Calculated properties

GGA-PBEsol run on tetragonal hafnium(IV) oxide, (100) face, film 7.1 angstroms in thickness finished: ionisation energy = 5.87 eV
r²SCAN run on KAuS [#63], (100) face, film 12.5 angstroms in thickness finished: ionisation energy = 4.59 eV
r²SCAN run on ordered Hf0.5Ti0.5NiSn [#31], (110) face, film 11.5 angstroms in thickness finished: ionisation energy = 4.15 eV
GGA-PBEsol run on perovskite yttrium orthochromite, (100) face, film 8.3 angstroms in thickness (remark: not the ground state) finished: ionisation energy = 3.91 eV
revPBE+D3(BJ) run on InSe (indium(II) selenide) [#160], 2D sheet, 3L finished: ionisation energy = 5.40 eV
r2SCAN+rVV10 run on Sb2S3 (diantimony trisulfide) [#166], 2D sheet, 3L finished: ionisation energy = 5.61 eV
PBEsol+D3(BJ) run on Ga5AlN6 [#157], (10-10) face, film 9.5 angstroms in thickness finished: ionisation energy = 5.84 eV
PBEsol+D3 run on GeSi2N4 [#11], (010) face, film 4.4 angstroms in thickness finished: ionisation energy = 5.88 eV